First-principles data

crystal	symmetry	method	result
(001) ScHfSi2 surface	Amm2	the study of adsorption in HSE06+D4 (starting from r²SCAN's structures)	adsorption energy E_ads of CO calculated using HSE06 with the D4 dispersion correction -2.04 eV
zircon terbium vanadate	-	r2SCAN	theoretical density 5.65 g cm⁻³; decomposition energy ΔE_d (compound minus competing phases) -211 meV/atom